Calculations on a polar Pca2_1 HfO2(001) slab between the (110) faces of two tantalum electrodes shorted together (single-domain ferroelectric 8 cation planes thick, misfit taken up by straining bcc Ta, abrupt interfaces, taking P = 0 for cubic fluorite) with r²SCAN+rVV10 (remark: not checked against measurements) yield a Pz(film center)/Pz(bulk) of 109 %.

Calculations on a (001)-oriented ferroelectric PbTiO3 film (P4mm) sandwiched between short-circuited iridium-terminated IrAl(001) electrodes (abrupt interfaces, CsCl-type IrAl strained to match a single-domain, TiO2-terminated film of 17 cation planes) with r²SCAN+rVV10 (remark: not checked against measurements; the electrode is strained by up to 8.3%; carriers spilled into the film in r2SCAN+rVV10, so barriers and fields reflect a pinned band edge, not the interface) yield a Pz(film center)/Pz(bulk) of 86 %.

With r²SCAN+rVV10, we obtain for a polar Pca2_1 Hf0.5Zr0.5O2(111) slab between the (0001) faces of two ruthenium electrodes shorted together (6 cation planes thick, ordered alloy, hcp Ru strained to fit the film, abrupt single-domain model, polarization counted from cubic fluorite, with 1/2 O removed and 1/2 F added for each outermost cation at its top interface, polarized toward the top interface) (remark: not checked against measurements) a Pz(film center)/Pz(bulk) of 104 %.

Calculations on a shorted capacitor of tetragonal (P4mm) PbTiO3 (001) between V(001) electrodes (16 cation planes thick, ending in TiO2 below and PbO above, bcc V strained to fit the film, abrupt single-domain model, polarized away from the top interface) with r²SCAN+rVV10 (remark: not checked against measurements; the electrode is strained by up to 7.9%; carriers spilled into the film in r2SCAN+rVV10, so barriers and fields reflect a pinned band edge, not the interface) yield a Pz(film center)/Pz(bulk) of 94 %.

Calculations on a short-circuited WN(0001)/HfO2(111)/WN(0001) capacitor with a polar Pca2_1 film and W-terminated electrodes (film: 6 cation layers, single domain, electrodes: NiAs-type WN strained to film, interfaces: abrupt, polarization reference: cubic fluorite) with r²SCAN+rVV10 (remark: not checked against measurements; the electrode is strained by up to 5.0%) yield a Pz(film center)/Pz(bulk) of 122 %.

With r²SCAN+rVV10, we obtain for the SrVO3(001)/wz-AlN(0001)/SrVO3(001) heterostructure in short circuit with VO2 electrode termination at both interfaces (cubic-phase perovskite SrVO3 strained onto a film of 8 cation planes, atomically abrupt contacts, single-domain state) (remark: not checked against measurements; an electrode reconstructed) a Pz(film center)/Pz(bulk) of 96 %.

With r²SCAN+rVV10, we obtain for a short-circuited WN(0001)/Hf0.5Zr0.5O2(001)/WN(0001) capacitor with a polar Pca2_1 film and N-terminated electrodes (8-cation-plane slab with ordered cations, WN in the NiAs structure epitaxially strained to the slab, atomically abrupt contacts, no domain walls, zero of polarization at cubic fluorite) (remark: not checked against measurements; the electrode is strained by up to 7.2%; the relaxation didn't fully converge; an electrode reconstructed) a Pz(film center)/Pz(bulk) of 135 %.

With r²SCAN+rVV10, we obtain for a metal–ferroelectric–metal stack (P4mm BaTiO3 (001) film, VN (001) electrodes, short-circuited) (17 cation planes thick, ending in TiO2, rock-salt VN strained to fit the film, abrupt single-domain model) (remark: not checked against measurements; carriers spilled into the film in r2SCAN+rVV10, so barriers and fields reflect a pinned band edge, not the interface) a Pz(film center)/Pz(bulk) of 93 %.

With r²SCAN+rVV10, we obtain for a short-circuited Rh(111)/Hf0.5Zr0.5O2(111)/Rh(111) capacitor with the film in the ferroelectric Pca2_1 phase (8 cation layers, ordered cation arrangement, fcc rhodium pseudomorphic to the film, single ferroelectric domain, abrupt junctions, P relative to centrosymmetric cubic fluorite) (remark: not checked against measurements) a Pz(film center)/Pz(bulk) of 104 %.

Calculations on a short-circuited TaC(111)/Al0.67Sc0.33N(0001)/TaC(111) capacitor with a wurtzite film and C-terminated electrodes (8 cation layers, ordered alloy whose minority cations form zigzag chains, rocksalt TaC pseudomorphic to the film, single ferroelectric domain, abrupt junctions) with r²SCAN+rVV10 (remark: not checked against measurements) yield a Pz(film center)/Pz(bulk) of 102 %.

With r²SCAN+rVV10, we obtain for a wurtzite-phase GaN(0001) film with top and bottom NiAl(110) electrodes shorted together (single-domain film of 8 cation layers, abrupt interfaces, CsCl-type NiAl coherently strained to the film) (remark: not checked against measurements; a band edge is near the Fermi level in r2SCAN+rVV10, so carriers may spill into the film) a Pz(film center)/Pz(bulk) of 101 %.

With r²SCAN+rVV10, we obtain for a shorted capacitor of tetragonal (P4mm) BaTiO3 (001) between TiN(001) electrodes (17 cation planes thick, ending in BaO, rock-salt TiN strained to fit the film, abrupt single-domain model) (remark: not checked against measurements; the electrode is strained by up to 6.1%; carriers spilled into the film in r2SCAN+rVV10, so barriers and fields reflect a pinned band edge, not the interface) a Pz(film center)/Pz(bulk) of 107 %.